Computed values

formula  theory  remark  minimum energy thermochemically required for the reaction at 0 K [eV]
gas-phase dissociative electron attachment e⁻ + SiH2Et2 → SiH2Et⁻ + C2H5  PBE0-D3(BJ)//ωB97X-D3(BJ)  not checked against measurements  2.37
gas-phase dissociative electron attachment e⁻ + SnMe3(GeH3) → SnMe3 + GeH3⁻  B2GP-PLYP-D3(BJ)//ωB97X-D3(BJ)  not checked against measurements  1.35
gas-phase dissociative electron attachment e⁻ + SiEtF3 → SiEtF2⁻ + F  PBE0-D3(BJ)//ωB97X-D3(BJ)  not checked against measurements  5.28
dissociative electron ionisation of an isolated GaH2(NH3) molecule into GaH2⁺, neutral NH3 and 2 outgoing electrons  PBE0-D3(BJ)//ωB97X-D3(BJ)  not checked against measurements  7.76
Co(CO)2(N2)⁺ + NO⁻ channel in the electron-impact ion-pair dissociation of gas-phase Co(CO)2(NO)(N2)  ωB97M-V//ωB97X-D3(BJ)  not checked against measurements; far from the other functionals; spin-contaminated  8.03
the gas-phase dissociative electron attachment e⁻ + HfCl3I → HfCl3 + I⁻  r²SCAN-D4//ωB97X-D3(BJ)  not checked against measurements  0.70
dissociative attachment process e + VOCl3 → O⁻ + VCl3 in the gas phase  ωB97M-V//ωB97X-D3(BJ)  not checked against measurements; unsure, as CCSD(T) disagrees  3.59
dissociative attachment process e + MoOI2 → I⁻ + MoOI in the gas phase  PBE0-D3(BJ)//ωB97X-D3(BJ)  not checked against measurements  0.18
the gas-phase dissociative ionization e⁻ + PPhCl2 → PPhCl⁺ + Cl + 2 e⁻  PBE0-D3(BJ)//ωB97X-D3(BJ)  not checked against measurements  10.75
the gas-phase ion-pair formation e⁻ + ZnCl2(SMe2) → ZnCl(SMe2)⁺ + Cl⁻ + e⁻  B2GP-PLYP-D3(BJ)//ωB97X-D3(BJ)  not checked against measurements  6.97
process TaBr4(g) + e⁻ → TaBr3(g) + Br⁺(g) + 2e⁻  ωB97M-V//ωB97X-D3(BJ)  not checked against measurements; a ground state's spin is unsure  15.43
electron-induced heterolytic cleavage TeCl2 → TeCl⁺ + Cl⁻ in the gas phase  B2GP-PLYP-D3(BJ)//ωB97X-D3(BJ)  not checked against measurements  7.77